When CsCdBr3 (P63/mmc) is calculated with r2SCAN and r2SCAN+rVV10, the static dielectric constant is 8.1. When electrons as charge carriers in BaCuSF (P4/nmm, no. 129) is calculated with r2SCAN + SOC, the Seebeck coefficient at 900 K (doping 1e+18 per cm³) is -567 μV/K, the Seebeck coefficient at 900 K (doping 1e+19 per cm³) is -370 μV/K and the Seebeck coefficient at 900 K (doping 1e+20 per cm³) is -183 μV/K. We ran r²SCAN on tetragonal Cu2S (at 300 kelvin) and found that its frequency below which heat is carried in 100 nm grains (50%) is 43 cm-1 and its frequency below which heat is carried in 100 nm grains (90%) is 115 cm-1. We ran r2SCAN + SOC on Sr2Pd3P3 (Immm, no. 71) (remark: The undoped crystal's own electrons and holes change the coefficient by 10 μV/K or more up to 10²¹ per cm³ at 300 K, up to 10²¹ at 600 K and up to 10²¹ at 900 K, and the second set's often at heavier doping and lower temperature too. Those values, of which some even have their sign reversed, hang on the overlap, and on giving electrons and holes the same relaxation time. r2SCAN can close a real gap. HSE06 gives these bands no gap) and found that its undoped conductivity over relaxation time (c, 300 K) is 56 ×10¹⁸ per Ω m s, its undoped conductivity over relaxation time (c, 600 K) is 62 ×10¹⁸ per Ω m s and its undoped conductivity over relaxation time (c, 900 K) is 67 ×10¹⁸ per Ω m s. When Y3Mg3PdGe2 (P-62m, no. 189) is calculated with r²SCAN, the plasma energy is 2.4 eV, the root mean square Fermi speed is 0.42 ×10⁶ m/s, the states of both spins at Fermi level is 0.26 per eV per atom, the electron phonon coupling lambda is 0.20, the transport electron phonon coupling is 0.21 and the phonon energy below which half of the transport coupling lies is 18 meV. When p-type carriers in CaAu2F12 (P-4m2, no. 115) is calculated with r2SCAN + SOC, the Seebeck coefficient at 900 K (doping 1e+18 per cm³) is 810 μV/K, the Seebeck coefficient at 900 K (doping 1e+19 per cm³) is 612 μV/K, the Seebeck coefficient at 900 K (doping 1e+20 per cm³) is 414 μV/K and the Seebeck coefficient at 900 K (doping 1e+21 per cm³) is 214 μV/K. When beta-SrCN2 (R-3m) is calculated with r²SCAN, the mean phonon frequency (Sr) is 129 cm-1, the mean phonon frequency (C) is 845 cm-1 and the mean phonon frequency (N) is 544 cm-1. When Ba7Bi4O (C2/m, no. 12) is calculated with r2SCAN + SOC (remark: The undoped crystal's own electrons and holes change the coefficient by 10 μV/K or more up to 10¹⁸ per cm³ at 600 K and up to 10¹⁹ at 900 K, and the second set's often at heavier doping and lower temperature too. Those values, of which some even have their sign reversed, hang on the gap, and on giving electrons and holes the same relaxation time. r2SCAN usually makes a gap too narrow. HSE06 gives these bands a gap of 1.09 eV), the undoped conductivity over relaxation time (600 K) is 0.00098 ×10¹⁸ per Ω m s and the undoped conductivity over relaxation time (900 K) is 0.031 ×10¹⁸ per Ω m s. When electrons as charge carriers in MoCoB (Pnma, no. 62) is calculated with r2SCAN + SOC (remark: The undoped crystal's own electrons and holes change the coefficient by 10 μV/K or more up to 10²¹ per cm³ at 300 K, up to 10²¹ at 600 K and up to 10²¹ at 900 K, and the second set's often at heavier doping and lower temperature too. Those values, of which some even have their sign reversed, hang on the overlap, and on giving electrons and holes the same relaxation time. r2SCAN can close a real gap. HSE06 gives these bands no gap), the Seebeck coefficient at 900 K (doping 1e+18 per cm³) is 4 μV/K, the Seebeck coefficient at 900 K (doping 1e+19 per cm³) is 4 μV/K, the Seebeck coefficient at 900 K (doping 1e+20 per cm³) is 3 μV/K and the Seebeck coefficient at 900 K (doping 1e+21 per cm³) is -7 μV/K. We ran r2SCAN+rVV10 on I2O5 (P21/c, no. 14) (at 300 kelvin) and found that its lattice thermal conductivity (a) is 1.7 W/(m K), its lattice thermal conductivity (b) is 1.6 W/(m K) and its lattice thermal conductivity (c) is 0.99 W/(m K). We ran r2SCAN and HSE06 on TlV5S8 (Cm) and found that its highest polar longitudinal frequency is 412 cm-1. We ran r²SCAN on Ag3P11 (Cm, no. 8) and found that its band edge's slope at 300 K (conduction edge at a fixed lattice) is -0.24 meV/K, its band edge's zero point shift (conduction edge at a fixed lattice) is -58 meV and its band edge's shift at 300 K (conduction edge at a fixed lattice) is -102 meV. When chlorothionite K2Cu(SO4)Cl2 is calculated with r²SCAN, the rms displacement at 298 K (S, a) is 0.118 Å, the rms displacement at 298 K (S, b) is 0.132 Å, the rms displacement at 298 K (S, c) is 0.124 Å, the rms displacement at 298 K (Cl, a) is 0.142 Å, the rms displacement at 298 K (Cl, b) is 0.176 Å and the rms displacement at 298 K (Cl, c) is 0.141 Å. When K3Cu2HP4O14 (P-1, no. 2) is calculated with r²SCAN, the nearest neighbours (H–O) is 1.20 Å, the nearest neighbours (P–O) is 1.50 Å, the nearest neighbours (Cu–O) is 1.94 Å and the nearest neighbours (K–O) is 2.71 Å. We ran r²SCAN on LaPO4 (P6222) (at 600 K) and found that its lattice thermal conductivity (a) is 1.8 W/(m K), its lattice thermal conductivity (b) is 1.8 W/(m K) and its lattice thermal conductivity (c) is 3.1 W/(m K). When Mg3Fe2O7 (Cmc21) is calculated with r2SCAN+U, the isochoric specific heat at 298 K is 0.762 J/(g K).